{"compound": "HCOOH adsorbed on hydroxylated bixbyite In2O3(111), with 3.4 bridging OH per nm²", "system": "coverage 0.56 per nm², intact", "method": "RPBE-D3//r²SCAN+rVV10", "remark": "not checked against measurements; at best metastable, as a reacted form is lower in r2SCAN+rVV10", "Ead (negative values indicate attraction to the surface) [eV]": -0.39}
{"compound": "ZB indium arsenide", "system": "bismuth atom occupying an arsenic lattice site (Bi_As), electrically neutral", "method": "r²SCAN", "distance of the bismuth atom from its nominal lattice position [Å]": 0.00}
{"compound": "amorphous In-Ga-Zn oxide (In:Ga:Zn = 10:1:1)", "system": "O atom (bonded to 2 In and 1 Ga; 2.24 Å from the defect) at an O vacancy (charge +2; the missing O was bonded to 3 In; nearest metals In at 1.8 Å, In at 2.4 Å, In at 2.5 Å, In at 3.2 Å and In at 3.3 Å)", "method": "LAK on r²SCAN geometries", "remark": "such values missed their lab check; a learned potential made the glass", "¹⁷O quadrupole coupling C_Q (eQV_zz/h) [MHz]": 5.11}
{"compound": "amorphous Ga-Zn oxide (Ga:Zn = 1:2)", "system": "Zn atom (bonded to 5 O; 3.81 Å from the defect) at an O vacancy holding two H (charge 0; as two H on metals; the missing O was bonded to 1 Ga and 3 Zn; nearest metals Ga at 1.7 Å, Zn at 2.2 Å, Zn at 2.4 Å, Zn at 2.5 Å and Zn at 3.3 Å)", "method": "HSE06 on r²SCAN geometries", "remark": "such values missed their lab check; a learned potential made the glass; includes a lasting rearrangement of the glass", "zinc-67 quadrupolar coupling C_Q [MHz]": -13.6}
{"compound": "aqueous hydrolysis of the silicon–nitrogen bond by H2O in silicon nitride modeled as the SiF3-N(SiH3)2 cluster", "system": "associative route in pure H₂O, 4 explicit waters in addition to the reactants", "method": "PBE0-D3(BJ)/SMD//B3LYP-D4", "remark": "this method missed its lab check; no saddle was found, so a constrained structure stands in for it", "ΔG‡(TS1) vs. separated reactants (Si–O formation, 25 °C) [kJ mol⁻¹]": 34.1}
{"compound": "monoclinic BiSbTe3", "space_group": "P2/m", "system": "oxygen atom occupying a tellurium lattice site (O_Te), ordered alloy, Wyckoff 2n, coordinated by 1 Sb and 2 Bi at an average distance of 3.04 Å", "method": "r²SCAN+rVV10", "Bader charge of the O atom in charge state 0 [e]": -1.21}
{"compound": "clean Ta(110)", "system": "C atom (in C4F2; bonded to C, and to 4 Ta of the surface) of reacted hexafluorobutadiene (split into 4 × F (on Ta) and C4F2 (on Ta)), θ = 0.81 nm⁻²", "method": "PBEsol ΔSCF on r²SCAN+rVV10 geometries", "remark": "not checked against measurements; other products may be lower", "C 1s binding energy shift with respect to C bound to 2 F and another C in gaseous C4F6 (adsorbate-free surface's work function added) [eV]": -7.77}
{"compound": "MoOCl3 adsorbed on Mo(110) with a precoverage of 10.7 CO nm⁻²", "system": "slab area 1.12 × 10⁻¹⁴ cm² per cell", "method": "RPBE//rev-vdW-DF2", "remark": "the same calculation in rev-vdW-DF2 missed its lab check on clean surfaces; an adsorbed state may be short-lived; it may split as it lands", "adsorption energy, with more negative values meaning stronger binding [eV]": 2.69, "E_ads − E_ads(clean surface), positive if weaker [eV]": 5.87}
{"compound": "Mg-for-Sc substitution at the Σ11 (113) symmetric [1-10] tilt GB in Al3Sc (L1_2)", "system": "1.11 nm² per solute atom", "method": "r²SCAN", "remark": "not checked against measurements", "ΔW_sep per solute atom (Rice-Wang), solute at the most stable site of either fracture surface, negative for embrittlement [eV]": -0.56, "ΔW_sep per unit area with the solute on its preferred fracture surface, at the most stable site [J/m^2]": -0.08, "free-surface segregation energy ΔE_seg^FS in Al3Sc, relative to the solute on a substitutional bulk site, for the most stable site on either fracture surface (negative = segregation favored) [eV]": -1.24}
{"compound": "post-reaction complex of the gas-phase protolysis TiH3I + H2 → TiH4 + HI", "system": "2S+1 = 1", "method": "ωB97X-D3(BJ)", "d(H–I) for the bond formed by the reaction [Å]": 1.62, "H-I Mayer bond order (bond formed by the reaction)": 0.95}
{"compound": "amorphous oxide of In and Zn in the atomic ratio 2:1", "system": "In atom (bonded to 5 O; 3.19 Å from the defect) at an O vacancy holding two H (charge +2; as one H on metal and a hydroxyl; the missing O was bonded to 2 In and 2 Zn; nearest metals Zn at 2.2 Å, In at 2.2 Å, Zn at 2.3 Å, In at 2.6 Å and In at 2.9 Å)", "method": "r²SCAN", "remark": "such values missed their lab check, which had only other elements; a learned potential made the glass; includes a lasting rearrangement of the glass", "¹¹⁵In NQCC (C_Q) [MHz]": 224, "EFG asymmetry parameter η": 0.75}
{"compound": "amorphous InGaZnO_x (In/Ga/Zn molar ratio 2/1/1)", "system": "Ga atom (bonded to 4 O; to 5 O without the defect; 2.17 Å from the defect) at an O vacancy (charge 0; the missing O was bonded to 2 In, 1 Ga and 1 Zn; nearest metals Ga at 2.2 Å, Zn at 2.2 Å, In at 2.3 Å, In at 2.6 Å and In at 3.0 Å)", "method": "HSE06 on r²SCAN geometries", "remark": "such values missed their lab check; a learned potential made the glass; includes a lasting rearrangement of the glass", "NQCC C_Q for Ga-71 [MHz]": 15.1}
{"compound": "Si0.5Ge0.5(100)-(2×1), with one Cl on each dimer atom", "system": "O atom (in C4H10AlO; bonded to C and Al) of reacted AlMe2(OiPr) (split into C4H10AlClO (with Cl from the slab, with no bond to the surface) and CH3 (on Ge)), coverage 0.82 per nm²", "method": "r²SCAN ΔSCF on r²SCAN+rVV10 geometries", "remark": "not checked against measurements; one random arrangement of the alloy; other products may be lower", "O 1s core-level shift with respect to O bound to C and Al in gaseous dimethylaluminum isopropoxide [eV]": -0.47, "initial-state part of the O 1s shift (relative to O bonded to C and Al in gaseous AlMe2(OiPr)) [eV]": 0.64, "final-state (screening) part of the O 1s shift (relative to O bonded to C and Al in gaseous AlMe2(OiPr)) [eV]": -1.11}
{"compound": "fluorinated α-Al2O3(0001), with 10.2 F per nm²", "system": "reaction Al* + 3 F* + PEt3(g) → Al vacancy + AlF3(PEt3)(g) at a top Al atom (originally bonded to 3 F and 3 O), in a rebuilt form of the surface, 1.37 nm² cell", "method": "r²SCAN+rVV10", "remark": "not checked against measurements; the surface has many rebuilt forms, and lower ones may exist", "net reaction energy per atom removed [eV]": 3.01}
{"compound": "wurtzite-phase ZnO(0001) ALD starting surface with 5.6 bridging hydroxyls (OH) per nm²", "system": "reaction O-ZnMe* + H2O → O-Zn(OH)* + CH4 (co-reactant's ligand exchange; following O-H* + ZnMe2 → O-ZnMe* + CH4; the grafted Zn is bonded to one O and one OH of the surface), slab model with a 1.08 nm² lateral cell", "method": "r²SCAN+rVV10", "remark": "the polar slab has an unscreened field", "ZPE contribution to the surface reaction barrier Ea, referenced to the adsorbed reactant [eV]": -0.14, "zero-point energy correction to the transition-state energy relative to the separated reactants [eV]": -0.01, "ZPE correction to the adsorption energy of the unreacted adsorbed state [eV]": 0.13, "zero-point vibrational energy (ZPVE) correction to the reaction energy between separated reactants and separated products [eV]": 0.08}
{"compound": "antimony telluride (Sb2Te3)", "system": "Te primary knock-on atom (PKA), tetradymite-type host, struck atom bonded to 6 Sb, 140-atom supercell, 0 K, lattice from r2SCAN+rVV10, kick about 3° from [0001], 48° from a neighbour bond, straight-line path 2.4 Å from the Sb atom 2.1 Å ahead, one MD trajectory after a 10.9 eV recoil", "method": "HSE06 on r²SCAN geometries", "remark": "not checked against measurements", "highest potential energy of any trajectory frame, referenced to the ideal crystal [eV]": 8.90}
{"compound": "monoclinic hafnium oxide", "space_group": "P2_1/c", "system": "magnesium-lithium pair (Mg_Hf–Li_i), charge 0, spin 1/2, about C1 symmetry, nucleus: O with 1 Li at 1.97 Å and 3 Hf at 2.08 to 2.25 Å, 2.63 Å from the atom with the most spin", "method": "r²SCAN on HSE06 geometries", "remark": "this charge is never the stable one", "integrated spin magnetization in the atom's Voronoi volume [electrons]": 0.066}
{"compound": "amorphous oxide of In and Zn in the atomic ratio 1:3", "system": "O atom (bonded to 1 In and 3 Zn; 3.57 Å from the defect) at interstitial H (charge -1; as a hydroxyl; nearest metals Zn at 2.4 Å, Zn at 2.9 Å, In at 2.9 Å, Zn at 2.9 Å and In at 3.0 Å)", "method": "HSE06 on r²SCAN geometries", "remark": "such values missed their lab check; a learned potential made the glass; it may ionize in a larger cell; metals trap two of the electrons, and in HSE06 such forms are almost never as stable as charge +1; includes a lasting rearrangement of the glass", "¹⁷O quadrupole coupling C_Q (eQV_zz/h) [MHz]": -1.81}
{"compound": "hexagonal zirconium diboride (ZrB2)", "space_group": "P6/mmm", "system": "interstitial platinum atom (Pt_i)", "method": "r²SCAN", "remark": "not checked against measurements; may not be converged with the cell's size; it pushes an atom of B off its site", "E_sol(Pt) vs. bulk Pt [eV]": 7.09}
{"compound": "cubic indium phosphide", "space_group": "F-43m", "system": "chromium atom occupying an indium lattice site (Cr_In), μ_tot(q = +1) = 2 μB, μ_tot(q = 0) = 3 μB", "method": "r²SCAN", "remark": "may be a broken-symmetry spin state; such values missed their lab check", "reorganisation energy λ for q = +1, starting at the q = 0 equilibrium geometry [eV]": 0.18, "Huang–Rhys S of the final charge state +1 after a vertical transition at the geometry of charge state 0": 10, "effective vibrational energy ħΩ of the charge +1 state along the +1/0 configuration coordinate [meV]": 15, "reorganisation energy λ for q = 0, starting at the q = +1 equilibrium geometry [eV]": 0.19, "Huang–Rhys S of the final charge state 0 after a vertical transition at the geometry of charge state +1": 11, "effective vibrational energy ħΩ of the charge 0 state along the +1/0 configuration coordinate [meV]": 16}
{"compound": "amorphous In-Ga oxide (In:Ga = 1:5)", "system": "In atom (neighbours O at 2.08, 2.11, 2.16, 2.25 and 2.26 Å; nearest metal Ga at 3.14 Å), defect-free, quenched sample 3", "method": "r²SCAN ΔSCF", "remark": "not checked against measurements; a learned potential made the glass", "In 3d core-level shift (CLS) from the mean In binding energy in the pristine film [eV]": 0.21}
{"compound": "HfN(100) slab, initially bare, with F surface coverage of 14.7 atoms per square nanometre", "system": "reaction F(g) → F(surface), periodic surface cell, 0.81 nm² in area", "method": "RPBE//r²SCAN+rVV10", "remark": "not checked against measurements; a rebuilt layer, which a real surface needn't reach; r2SCAN+rVV10's magnetism here may be an artefact", "integral reaction energy at this coverage, averaged from zero coverage [eV]": -5.37}
{"compound": "gas-phase ligand-exchange reaction Ti(CH3CH(CH3)O)4 + SiH2Cl2 → Ti(CH3CH(CH3)O)3Cl + SiH2ClOCH(CH3)2", "method": "ωB97M-V//ωB97X-D3(BJ)", "remark": "not checked against measurements", "activation enthalpy at 298 K relative to the separated reactants on the singlet surface [kJ mol⁻¹]": -3.7}
{"compound": "otherwise clean InN(10-10) surface", "system": "reaction H2(g) + C2H5* → H* + C2H6(g) (exchange with a surface group; the molecule's H atom bonds to the surface group's C atom, and the rest of the molecule stays on the surface) at a surface In atom, co-adsorbed H on an adjacent N, slab supercell with 1.61 nm² surface area per side", "method": "transition-state theory on RPBE//r²SCAN+rVV10", "remark": "not checked against measurements", "base-10 logarithm of the per-site rate (s⁻¹, per free site) of barrier crossing from the gas at 1 Torr and 400 °C": -4.8, "base-10 logarithm of the per-site rate (s⁻¹, per free site) of barrier crossing from the gas at 1 Torr and 550 °C": -3.2, "base-10 logarithm of the per-site rate (s⁻¹, per free site) of barrier crossing from the gas at 1 Torr and 700 °C": -2.1}
{"compound": "SiMe3(NMe2) adsorbed on α-cristobalite SiO2(101) with 4.9 OCH3 per nm²", "system": "coverage 0.61 per nm², intact", "method": "r²SCAN+rVV10", "remark": "at best metastable, as a reacted form is lower in r2SCAN+rVV10", "deformation energy of the surface [eV]": 0.12, "E(adsorbate in adsorbed geometry) − E(relaxed free adsorbate) [eV]": 0.02, "adsorbate-slab interaction energy, excluding deformation energies [eV]": -0.63, "change in nonlocal dispersion energy on adsorption [eV]": -0.44}
{"compound": "orthorhombic disilicon dinitride oxide (Si2N2O)", "space_group": "Cmc2_1", "system": "manganese atom occupying a silicon lattice site (Mn_Si), charge -2, spin 5/2, about C1 symmetry, nucleus: Si with 1 O at 1.64 Å and 3 N at 1.64 to 1.75 Å, 3.0 Å from the atom with the most spin", "method": "DD-PBE0 on HSE06 geometries", "remark": "the isotropic part lacks core polarization", "isotropic HFCC of ²⁹Si [MHz]": -3.47, "b(²⁹Si) (A∥ = a + 2b) [MHz]": -0.54}
{"compound": "Zn solute atom at the Σ9 (114) symmetric tilt grain boundary about the [1-10] axis in body-centred cubic W", "system": "0.85 nm² per solute atom", "method": "GGA-PBEsol", "remark": "the same calculation in r2SCAN missed its lab check", "minimum segregation energy over all sites, relative to a substitutional site in bulk W (negative if bound) [eV]": -0.86}
{"compound": "pristine GaAs(110)", "system": "etch step *AsH2 + *AsH → *As + AsH3(g) (AsH3 forming from AsH2 and a neighbouring AsH; once the site has reacted with 3 HBr), simulation box with 1.35 nm² in-plane area", "method": "r²SCAN+rVV10", "remark": "not checked against measurements; a better way to the gas may need less; the initial surface may have a lower form", "overall activation barrier including desorption (largest uphill energy difference from any state to a later one) [eV]": 1.40}
{"compound": "breaking of the Zr-O bond in a cluster model of ZrO2, Zr(OH)3-OZr(OH)3, on reaction with F⁻ in the aqueous phase", "system": "explicit solvation +1 H₂O, etchant 1 mol·L⁻¹, initial binding of the incoming group at the metal", "method": "r²SCAN-D4/SMD//B3LYP-D4", "remark": "this method missed its lab check; includes the metal's uptake of water; the metal may hold too few waters; with so few waters the separated reactants lie too high, so the etchant seems too reactive; forms with a further bridge, which can be much lower, were left out", "relative Gibbs energy of the post-reaction complex (25 °C, separated reactants as zero) [kJ mol⁻¹]": -46.3}
{"compound": "amorphous oxide of In and Zn in the atomic ratio 1:1", "system": "O atom (of a hydroxyl; neighbours In at 2.08 Å (which has 5 O), In at 2.29 Å (6 O), In at 2.44 Å (6 O); H at 0.971 Å; 0.97 Å from the defect) at interstitial H (charge -1; as a hydroxyl; nearest metals In at 2.6 Å, In at 2.7 Å, In at 3.2 Å, In at 3.2 Å and In at 3.4 Å)", "method": "HSE06 ΔSCF on r²SCAN geometries", "remark": "a learned potential made the glass; it may ionize in a larger cell; metals trap two of the electrons, and in HSE06 such forms are almost never as stable as charge +1; without the cell's charged background, about 0.2 eV higher per unit of positive charge", "O 1s core-level shift (CLS) from the mean O binding energy in the pristine film [eV]": 1.58}
{"compound": "the aqueous equilibrium [Pd(C2H7NO)(H2O)2]²⁺ ⇌ [Pd(C2H6NO)(H2O)2]⁺ + H⁺", "system": "ligand, in any protonation state: ethanolamine", "method": "r²SCAN-D4/SMD//B3LYP-D4 with 12 explicit outer waters", "remark": "the same calculation in ωB97M-V/SMD missed its lab check; the method's mean absolute error on like measurements is 2.6 log units", "dissociation constant (pKa, 25 °C)": -1.6}
{"compound": "gaseous Mo(MeCp)(CO)(NO)", "system": "name: carbonyl(methylcyclopentadienyl)(nitrosyl)molybdenum", "method": "G0W0@ωB97X-D3(BJ)//ωB97X-D3(BJ)", "remark": "not checked against measurements", "electron binding energy of occupied level 19, numbered downward from the highest with degenerate levels taken together [eV]": 21.8, "electron binding energy of occupied level 20, numbered downward from the highest with degenerate levels taken together [eV]": 22.9, "electron binding energy of occupied level 21, numbered downward from the highest with degenerate levels taken together [eV]": 24.2, "electron binding energy of occupied level 22, numbered downward from the highest with degenerate levels taken together [eV]": 27.4, "electron binding energy of occupied level 23, numbered downward from the highest with degenerate levels taken together [eV]": 33.5, "electron binding energy of occupied level 24, numbered downward from the highest with degenerate levels taken together [eV]": 34.3}